Task: estimate the PBE0-D3(BJ)//ωB97X-D3(BJ) result for the gas-phase dissociative electron attachment e⁻ + MoO2Cl2(NMe3) → MoO2Cl2⁻ + NMe3 (remark: not checked against measurements).
Answer: thermodynamic threshold energy at 0 K -1.74 eV

Q: What does PBE0-D3(BJ)//ωB97X-D3(BJ) give for the gas-phase ion-pair formation e⁻ + CF3CH2CHF2 → CHF2CHCF3⁺ (rearranged) + H⁻ + e⁻ (parent molecule: 1,1,1,3,3-pentafluoropropane) (remark: not checked against measurements)?
A: The thermodynamic threshold energy at 0 K is 12.78 eV.